First-principles data

diamond-cubic Ge, H_i center, at the measured lattice, charge +1, D3d symmetry, local vibrational mode: the 2nd highest of 2, a bend or wag of H across its bonds to Ge and Ge, 2-fold degenerate; r2SCAN meta-GGA (remark: less sure, as it changed much in a smaller cell); share of the mode's kinetic energy (on the defect's H): 0.85
C on O's site in a stack of amorphous SiO2 between Mo(110) electrodes with 1.8 more O per nm², 1.4 Å from the electrode's outer plane at interface 1, at a site bonded to 2 Mo + 1 Si, 8.9×10¹³ per cm²; DFT (PBEsol) (remark: one site in one model; includes a wider rearrangement of the stack; only its sign was checked against measurements); shift of the electron barrier (positive if the effective work function rises): 0.09 eV
Pd2Si [P-62m]; RPBE (remark: not checked against measurements); Fermi surface area summed over both spins: 16.4 Å⁻²; mean Fermi velocity: 7.31 ×10⁵ m/s; density of states at the Fermi level: 0.213 states/(eV atom)
Mo at the Te position paired with a vacancy of Te across the layer in a free-standing 2H-MoTe2 monolayer; HSE06 hybrid DFT (remark: such values missed their lab check); transition level above valence band (0/-1): 1.00 eV; transition level below conduction band (0/-1): 0.57 eV; transition level relative to the vacuum level (0/-1): -4.22 eV; transition level above valence band (-1/-2): 1.41 eV; transition level below conduction band (-1/-2): 0.16 eV; transition level relative to the vacuum level (-1/-2): -3.80 eV
the reaction Al(CH2CHCH2)(C2H5)2* → Al(CH2CHCH2)(C2H5)* + C2H5* on Al/Rh-terminated RhAl(110); optB88-vdW//rev-vdW-DF2 (remark: the same calculation in rev-vdW-DF2 missed its lab check); activation barrier from the adsorbed reactant: 0.11 eV; energy of the transition state relative to the gas-phase reactant: -2.14 eV
CH2C(CH)O(a) → CH2CO(a) + CH(a) on the nickel (111) surface; RPBE//rev-vdW-DF2 (remark: not checked against measurements); reaction energy (each species adsorbed separately): -0.27 eV
isolated system of one neutral gallium atom and one neutral yttrium atom, lowest electronic state found, head-on collision, by centre-of-mass energy; scalar-relativistic r2SCAN (remark: not checked against measurements); distance of closest approach (at 1000 eV): 0.610 Å; distance of closest approach (at 3000 eV): 0.4286 Å
gaseous c-C4H2F6⁺, doublet, rearranged, cation of: 1,1,2,2,3,3-hexafluorocyclobutane; ωB97X-D3(BJ); shortest C-F distance: 1.283 Å; shortest C-C distance: 1.507 Å; shortest C-H distance: 1.092 Å
third transition state in the aqueous oxidation of the Si-H bond of Si(OH)F2-H by peracetic acid, 3 further explicit waters, etchant at 1 mol/L, multistep oxidation; at this point: Si-O forms; ωB97M-V/SMD//B3LYP-D4; Si-H Wiberg bond order (bond to the leaving group): 0.83; intrinsic atomic orbital charge on the central Si: 1.69 e; intrinsic atomic orbital charge on the leaving H: -0.23 e; Si-O Wiberg bond order (forming bond): 0.10
isolated slab with 8 metal-atom layers built from bulk ferroelectric Pca21 ZrO2 in the (101) orientation, polar axis c, with 1 HCl taken up on each face per 37 Å² cell, faces named by its polarization as cut; r2SCAN+rVV10 (remark: not checked against measurements; the film left that phase as it relaxed, and what it became depends on the search); mean bond length of Cl bound to 1 cation (at the polarization's positive face): 2.45 Å; mean Bader charge of Cl bound to 1 cation (at the polarization's positive face): -0.69 e; mean bond length of O bound to 3 cations (at the polarization's positive face): 2.11 Å; mean Bader charge of O bound to 3 cations (at the polarization's positive face): -1.31 e; mean bond length of OH bound to 2 cations (at the polarization's positive face): 2.20 Å; mean Bader charge of OH bound to 2 cations (at the polarization's positive face): -0.70 e
an isolated pair of neutral F and Sb atoms, lowest electronic state found, spin-unrestricted; scalar-relativistic r2SCAN; net number of unpaired spins (0.2 Å apart): 0.00; net number of unpaired spins (0.25 Å apart): 0.00; net number of unpaired spins (0.3 Å apart): 0.00; net number of unpaired spins (0.35 Å apart): 0.00; net number of unpaired spins (0.4 Å apart): 0.00; net number of unpaired spins (0.45 Å apart): 0.00
the product complex of the gas-phase abstraction MoBr4 + CH3 → MoBr3 + CH3Br, quartet; PBE0-D3(BJ)//ωB97X-D3(BJ) (remark: not checked against measurements); enthalpy at 298 K relative to the separated reactants: -47.1 kJ/mol